Crystal & Symmetry & Case & Theory & Remark & Result \\
\hline
c-Si & - & As-vacancy complex, charge 0, spin 1/2, about Cs symmetry, nucleus: Si with 3 Si at 2.34 Å, with the most spin & PBEsol on HSE06 geometries & the isotropic part lacks core polarization & isotropic HFCC of ²⁹Si -241 MHz; anisotropic ²⁹Si hyperfine constant b (A∥ = a + 2b) -42.4 MHz \\
InP & F$\bar{4}$3m & under [110] uniaxial compressive stress & DFT-r2SCAN & - & small-strain Young's modulus 92 GPa \\
monoclinic HfO$_{2}$($\bar{1}$11) fluorinated to 18.3 F atoms/nm² & - & C atom (bonded to 3 H and C) of intact adsorbed EtOH, surface concentration Γ = 0.76 nm⁻² & r²SCAN ΔSCF on r²SCAN+rVV10 geometries & its lab check passed, but had no case like this; the surface is metastable, as it has a lower form; a bond of the surface opens & carbon 1s ionisation energy referred to the adsorbate-free surface's vacuum level after calibration against a single measured line 291.07 eV \\
bare (0001) face of ruthenium & - & reaction Ru(dmbd)(CO)3 → C9H9O3Ru* + H* (by C-H scission; Ru(dmbd)(CO)3 = tricarbonyl(2,3-dimethylbutadiene)ruthenium) at a full inhibitor layer of acetic acid (bound by AcOH → C2H3O2* + ½ H2; 7.6 per nm²), less one molecule per cell,, cell footprint 1.57 nm², gas pressure set to 10 Pa & transition-state theory on r²SCAN+rVV10 & not checked against measurements; a product has no bond to the surface, and might desorb; assumes that the H is carried off; with estimated vibrations & log10 of the site-normalised net rate (s⁻¹) at 150 °C, parallel reactions not considered -21.0; log10 of the site-normalised net rate (s⁻¹) at 250 °C, parallel reactions not considered -17.5; log10 of the site-normalised net rate (s⁻¹) at 350 °C, parallel reactions not considered -15.1 \\
gas-phase dissociative ionization e⁻ + SiCl2(NMe3) → SiCl2 + NMe3⁺ + 2 e⁻ & - & - & ωB97M-V//ωB97X-D3(BJ) & not checked against measurements & minimum energy thermochemically required for the reaction at 0 K 8.88 eV \\
the reaction Ti(C6H6)2* → Ti(C6H6)* + C6H6* on Si-terminated C54-TiSi2(111) & - & - & harmonic transition-state theory on rev-vdW-DF2 & this method missed its lab check on barriers; the saddle is mainly another motion than the bond's breaking & base-10 logarithm of the forward reaction rate constant in s⁻¹ at 200 °C 4.8; base-10 logarithm of the forward reaction rate constant in s⁻¹ at 300 °C 6.3; base-10 logarithm of the forward reaction rate constant in s⁻¹ at 400 °C 7.4; log10 of the reverse rate constant in s⁻¹ at 300 °C, per site at unit coverages -7.8; log₁₀ of the surface reaction probability per collision from the gas phase at 300 °C -2.5 \\
non-crystalline SiO$_{2}$ with 4.1 surface OH groups per square nanometer & - & (cyclopentadienyl)trimethoxohafnium adsorbed on a full inhibitor layer of bis(dimethylamino)dimethylsilane (bound by SiMe2(NMe2)2 + H* → SiC4H12N* + C2H7N; 2.1 per nm²), less one molecule per cell,, cell footprint 1.45 nm², gas pressure set to 10 Pa & transition-state theory on ωB97M-V//r²SCAN+rVV10 & not checked against measurements; one patch of a glass that a learned potential made; the reference layer relaxed to a lower form; the slab has a lower form; with estimated vibrations & log10 of the fractional coverage of physisorbed or chemisorbed intact molecules in equilibrium with the gas at 250 °C, not counting reactions -5.9 \\
an O vacancy with added S near the interface of amorphous HfO2 on amorphous In2O3 & - & 1.0 Å into the amorphous HfO2 from interface 1 & TASK & one site in one model; a metastable level in HSE06; the same calculation in HSE06 missed its lab check & trap energy E$_{T}$ − E$_{V}$ for the +4/+3 transition, with respect to the a-In$_{2}$O$_{3}$ valence band 0.74 eV; trap energy E$_{T}$ − E$_{V}$ for the +1/0 transition, with respect to the a-In$_{2}$O$_{3}$ valence band 0.67 eV \\